Hf3MoN4 (Pmm2)
functional: r2SCAN
near-Fermi-level density of states (DOS, window half-width ≈ 0.2 eV): 0.367 states/eV per atom

Hf$_{2}$PdPt (Cmmm, orthorhombic), at the lattice parameters of Ti$_{2}$PtPd
functional: LDA (VWN)
near-Fermi-level density of states (DOS, window half-width ≈ 0.2 eV): 0.705 states/eV per atom
mean Fermi velocity ⟨v$_{F}$⟩: 5.985 10⁵ m/s

Pb2Sn2SeSTe2 (P2/m)
functional: PBEsol
bulk modulus: 51 GPa

MgMoZr$_{2}$ (P4/mmm, tetragonal)
functional: PBEsol
bulk resistivity at room temperature: 36.5 μΩ cm

Hf$_{3}$NbS$_{8}$ (P$\bar{3}$m1, trigonal)
functional: HSE06
remark: doubtful: it includes the strain energy of another functional's geometry
formation enthalpy: -1.54 eV per atom

ordered In$_{1.5}$Ga$_{0.5}$O$_{3}$ (Cmc2$_{1}$, orthorhombic), under 12 GPa pressure
functional: PBEsol
remark: doubtful
orientationally averaged electronic relative permittivity ε$_{r}$,∞: 4.863
n$_{∞}$ (orientational average): 2.205

LiPdTiTl (F$\bar{4}$3m, cubic), at the lattice parameters of LiTiPdAl
functional: PBE0
calculated direct gap E$_{g}$,dir: 2.202 eV

S$_{4}$SnTi (P3m1, trigonal), -3% (0001) biaxial strain, out-of-plane dimension fixed
functional: r²SCAN+D3(BJ)
average nearest-neighbor distance: 2.465 angstrom
shortest S–neighbor distance in the first coordination shell: 2.420 angstrom
longest center-to-vertex distance in the S coordination polyhedron: 2.510 angstrom

Ba$_{3}$O$_{4}$Sn (I4/mmm, tetragonal)
functional: PBEsol
formation enthalpy: -2.08 eV per atom

O$_{6}$PbSnSr$_{2}$ (P2$_{1}$/c, monoclinic), under 4 GPa pressure
functional: PBEsol
calculated direct gap E$_{g}$,dir: 1.550 eV

Al$_{2}$Se$_{4}$Te (I4/m, tetragonal)
functional: PBEsol
orientationally averaged effective hole mass (harmonic average): 0.867 mₑ
polycrystalline shear modulus in the Voigt-Reuss-Hill approximation: 21.90 GPa
Young's modulus (Voigt–Reuss–Hill average): 50.29 GPa
elastic constant C$_{11}$: 51.24 GPa
elastic constant C$_{12}$: -4.56 GPa

ordered HgS$_{0.25}$Te$_{0.75}$ (P3m1, trigonal)
functional: MACE-MPA-0 (machine-learned potential)
remark: without LO-TO splitting
highest phonon wavenumber at q = 0 (without LO–TO splitting): 224 cm⁻¹